Simulation summary

- Sr3Zn2Ge3 (Cmcm): r²SCAN resistivity × MFP, worst axis 571 ×10⁻¹⁶ Ω m²
- Zn7PdCa2 (P-4m2, #115): r²SCAN resistivity × MFP, worst axis 25.5 ×10⁻¹⁶ Ω m²
- Ga5Pd2La4 (P2/m, #10): r²SCAN resistivity × MFP, worst axis 31.3 ×10⁻¹⁶ Ω m²
- Al2Co7La3 (R-3m, #166): r²SCAN resistivity × MFP, worst axis 33.8 ×10⁻¹⁶ Ω m²
- CuYSi (P6_3/mmc, #194): r²SCAN resistivity × MFP, worst axis 33.7 ×10⁻¹⁶ Ω m²
- AlPd6Mg3 (P2_1/m, #11): r²SCAN resistivity × MFP, worst axis 26.0 ×10⁻¹⁶ Ω m²
- AuTi6C4 (Cmcm, #63): r²SCAN resistivity × MFP, worst axis 46.9 ×10⁻¹⁶ Ω m²
- Mg4La3Ca (Pmmm, #47): r²SCAN resistivity × MFP, worst axis 34.4 ×10⁻¹⁶ Ω m²
- Zn3Fe4 (I4/mmm, #139): r²SCAN resistivity × MFP, worst axis 46.1 ×10⁻¹⁶ Ω m²
- SnAlAg14 (Amm2, #38): r²SCAN resistivity × MFP, worst axis 14.9 ×10⁻¹⁶ Ω m²
- WTa2Ge6 (C222, #21): r²SCAN resistivity × MFP, worst axis 35.5 ×10⁻¹⁶ Ω m²
- TaAu3Zn2 (P4/mmm): r²SCAN resistivity × MFP, worst axis 17.8 ×10⁻¹⁶ Ω m²
- CoPd2 (Pnma): r²SCAN resistivity × MFP, worst axis 13.9 ×10⁻¹⁶ Ω m², transport spin polarization P_t 68 %
- α-tungsten monocarbide: r²SCAN resistivity × MFP, worst axis 31.2 ×10⁻¹⁶ Ω m²
- Al5Si (P-62m, #189): r²SCAN resistivity × MFP, worst axis 5.84 ×10⁻¹⁶ Ω m²
- ordered YPt2Ga0.5Al0.5 (P-3m1, #164): r²SCAN resistivity × MFP, worst axis 16.7 ×10⁻¹⁶ Ω m²